| formula | functional | remark | result | experimental value |
|---|---|---|---|---|
| V3Pd/InGaP2(001) interface | r2SCAN with HSE06 band edges | this method failed its lab check | φBn 0.71 eV; φBp 1.03 eV | - |
| tetragonal zirconia-structured ZrO2(101) with an Ir(111) overlayer | r2SCAN+rVV10 with HSE06 band edges | - | φBn 2.42 eV | - |
| rhombohedral Sb(01-15)/monoclinic Ga2Se3(010) contact | r2SCAN+rVV10 with HSE06 band edges | this method failed a lab check: a barrier's change between two metals on one substrate | φBn 1.18 eV; φBp 0.88 eV | - |
| Y2Au/Si(110) interface | r2SCAN with HSE06 band edges | this method failed its lab check | φBn 0.37 eV; φBp 0.75 eV | - |
| Ta5Si3 on Si(111), with segregated Pt | r2SCAN with HSE06 band edges | this method failed its lab check | φBn 0.70 eV; φBp 0.42 eV | - |
| Rh2Si/ZnTe(001) interface | r2SCAN with HSE06 band edges | this method failed a lab check: a barrier's change between two contacts on one III–V crystal; this method failed a lab check: a barrier's change between two nitrides or other such compounds on Si or Ge | φBn 1.57 eV; φBp 0.38 eV | - |
| YB12/AlGaN2(0001) interface | r2SCAN with HSE06 band edges | this method failed its lab check | φBn 0.59 eV; φBp 3.59 eV | - |
| hexagonal YCu5(0001)/tetragonal InGaAs2(001) [zincblende (100)] contact | r2SCAN+rVV10 with HSE06 band edges | this method failed a lab check: a barrier's change between two metals on one substrate | φBn 0.37 eV; φBp 0.19 eV | - |
| Re on 4H-SiC(0001) | r2SCAN with HSE06 band edges | this method failed its lab check | φBn 1.59 eV; φBp 1.55 eV | Re on SiC (6H): Schottky barrier for electrons 0.8 eV (single crystal, (0001) face, 298 K, n-type, Si-face, XPS) |
| Nb2AlC/GaN(000-1) interface | r2SCAN with HSE06 band edges | this method failed its lab check | φBn 1.00 eV; φBp 2.15 eV | - |
| SrO-terminated SrTiO3(001) with a RuAl(110) overlayer | r2SCAN+rVV10 with HSE06 band edges | - | φBn 0.82 eV | - |
| NaCl(001) with a Pt(111) overlayer | r2SCAN+rVV10 with HSE06 band edges | - | φBn 3.73 eV | - |